First-principles data

compound, functional, result
"O2 on Zr(0001), with oxygen at 3/8 ML, away from the pair", the mean of r2SCAN and BEEF-vdW, energy barrier for O2 dissociation 0.00 eV; energy change on dissociative chemisorption of O2 -11.4 eV
O2/Os(0001) system at 3/4 ML O precoverage and +2% applied strain, PET-MAD (a learned potential), energy barrier for O2 dissociation 0.00 eV; energy change on dissociative chemisorption of O2 -5.02 eV
O2 on monolayer osmium supported on zinc (0001) at a strain of +8% and an oxygen coverage of 3/4 monolayer, r2SCAN (VASP), energy barrier for O2 dissociation 0.30 eV; energy change on dissociative chemisorption of O2 -3.38 eV; WF before O2 adsorption 6.08 eV
O2 on the (111) face of palladium with 3/8 of a monolayer of O adatoms at sites neighboring the pair, BEEF-vdW (Quantum ESPRESSO), energy barrier for O2 dissociation 1.2 eV; energy change on dissociative chemisorption of O2 0.24 eV; WF before O2 adsorption 6.34 eV